First-principles data

formula  symmetry  case  method  result
Sc4Ir2Pt  R-3m  -  hybrid DFT (HSE06)  DOS near EF (about ±0.4 eV) 0.432 states/eV per atom
ordered MoSe0.5Te1.5  -  neutral tellurium vacancy (V_Te) (site 2 of 3) in a sheet, 36-atom cell  DFT (r2SCAN)  DOS near EF (about ±0.4 eV) 0.248 states/eV per atom
Zn2CuAl2Te6  P1  -  DFT (LDA)  DOS near EF (about ±0.4 eV) 0.364 states/eV per atom
HfTi2Ge2  P4/mbm  neutral hafnium vacancy (V_Hf), 30-atom cell  DFT-PBEsol  DOS near EF (about ±0.4 eV) 0.724 states/eV per atom
Sn5Ge4Si3  Cm  neutral silicon-on-tin antisite defect (Si_Sn) (next to 1 Ge, 1 Si and 2 Sn), 36-atom cell  OFR2  DOS near EF (about ±0.4 eV) 0.118 states/eV per atom
GdCoC2  Cc  -  DFT-PBEsol  DOS near EF (about ±0.4 eV) 0.349 states/eV per atom; spin polarization near the Fermi level 4.59 %; maximum spin magnetic moment on a single atom 6.900 μB
Hf2PSe  R3m  As substituting for P, 25% As  DFT (r2SCAN)  DOS near EF (about ±0.4 eV) 0.560 states/eV per atom
MgScRhZn  F-43m  platinum substituting for rhodium (Pt_Rh), 1 in 8  vdW-DF-cx  DOS near EF (about ±0.4 eV) 0.604 states/eV per atom